Calculated properties

With HSE06, we obtain for triclinic ordered Ta0.5Nb0.5W2 [P-1] a mean density of states in a window of roughly ±0.4 eV centred on EF of 0.400 states/eV per atom and an energy relative to the composition-weighted average of TaW2 and NbW2 in their Cmcm forms of 0.520 meV atom⁻¹. Calculations on Cd_In (next to 11 Au and 1 In) in monoclinic Au8In3 [C2/m] (1 in 9) with r2SCAN yield a mean density of states in a window of roughly ±0.4 eV centred on EF of 0.268 states/eV per atom. With OFR2, we obtain for monoclinic PtNi7Ge8 [Cm] a mean density of states in a window of roughly ±0.4 eV centred on EF of 0.329 states/eV per atom. Calculations on Sc substituting for Fe in L12 FePd3 [Pm-3m] (1 in 8) with HSE06 yield a mean density of states in a window of roughly ±0.4 eV centred on EF of 0.393 states/eV per atom, a spin polarization ratio near the Fermi energy of -28.97 %, a net spin magnetisation per cell of 32.11 μ_B and a highest spin moment of any atom of 3.843 μ_B. With HISS, we obtain for neutral Pt_Pd (site 1 of 7) in orthorhombic PtPd14Cu [Amm2] (48-atom cell) a mean density of states in a window of roughly ±0.4 eV centred on EF of 1.012 states/eV per atom. With GAM, we obtain for trigonal Ti4V2C3N3 [P3m1] a mean density of states in a window of roughly ±0.4 eV centred on EF of 0.471 states/eV per atom. Calculations on neutral Sn_i in orthorhombic Nb5SnGe2 [Fmmm] (32-atom cell) with r2SCAN yield a mean density of states in a window of roughly ±0.4 eV centred on EF of 0.482 states/eV per atom. Calculations on Hf_La (13-fold site) in tetragonal La3Zn2 [I4/mmm] (1 in 15) with PBEsol yield a mean density of states in a window of roughly ±0.4 eV centred on EF of 0.991 states/eV per atom. Calculations on Nb2MoSe2Te4 [P3m1] with OFR2 yield a mean density of states in a window of roughly ±0.4 eV centred on EF of 0.627 states/eV per atom. With HSE06, we obtain for monoclinic Cu3SbTe2Se2 [C2] a mean density of states in a window of roughly ±0.4 eV centred on EF of 0.164 states/eV per atom. Calculations on orthorhombic BaPt2As [Fddd] with r2SCAN yield a mean density of states in a window of roughly ±0.4 eV centred on EF of 0.346 states/eV per atom. With optB88-vdW, we obtain for neutral v_Pt in cubic BaPt4In [F-43m] (24-atom cell) a mean density of states in a window of roughly ±0.4 eV centred on EF of 0.429 states/eV per atom. With OFR2, we obtain for Zr2CuGe4 [Cmcm] a mean density of states in a window of roughly ±0.4 eV centred on EF of 0.301 states/eV per atom. Calculations on neutral v_Zn (5-fold site) in monoclinic Ca3Cu3Zn8 [C2/m] (28-atom cell) with HSE06 yield a mean density of states in a window of roughly ±0.4 eV centred on EF of 0.360 states/eV per atom. With HISS, we obtain for copper-site vanadium (site 2 of 2) in famatinite-type Cu3AsSe4 (6.67% V) (remark: doubtful: the run may have ended in a false, metastable or unconverged electronic or spin state) a mean density of states in a window of roughly ±0.4 eV centred on EF of 0.185 states/eV per atom. Calculations on Br_S in orthorhombic Zr3S [Cmcm] (1 in 6) with HSE06 yield a mean density of states in a window of roughly ±0.4 eV centred on EF of 0.504 states/eV per atom. With r2SCAN, we obtain for Ca4GeP [P4/mmm] a mean density of states in a window of roughly ±0.4 eV centred on EF of 0.358 states/eV per atom. With PBEsol, we obtain for rhombohedral MgLa2MoO6 [R-3] a mean density of states in a window of roughly ±0.4 eV centred on EF of 0.332 states/eV per atom, a spin polarization ratio near the Fermi energy of 91.73 % and a highest spin moment of any atom of 1.087 μ_B. Calculations on Rb_Sr in orthorhombic SrCuO2 [Cmcm] (12.5% Rb) with r2SCAN+D3(BJ)-ATM yield a mean density of states in a window of roughly ±0.4 eV centred on EF of 0.163 states/eV per atom. With BLYP, we obtain for neutral In_Ag in hexagonal Zr5AgIn3 [P63/mcm] (36-atom cell) a mean density of states in a window of roughly ±0.4 eV centred on EF of 0.957 states/eV per atom. With rVV10, we obtain for P_Se (site 4 of 7) in triclinic Hf2Zr3Se7Te3 [P1] (1 in 14) a mean density of states in a window of roughly ±0.4 eV centred on EF of 0.185 states/eV per atom. Calculations on Zn_Mg (site 1 of 2) in tetragonal Mg3Pt12Ag [P4/mmm] (1 in 6) with r2SCAN+SOC yield a mean density of states in a window of roughly ±0.4 eV centred on EF of 0.750 states/eV per atom. Calculations on neutral v_Mg (site 3 of 4) in monoclinic Mg4Ni5Sn6 [Cm] (45-atom cell) with BEEF-vdW yield a mean density of states in a window of roughly ±0.4 eV centred on EF of 0.489 states/eV per atom. With r2SCAN+SOC, we obtain for tetragonal BaNb7O9 [P4/mmm] a mean density of states in a window of roughly ±0.4 eV centred on EF of 0.248 states/eV per atom.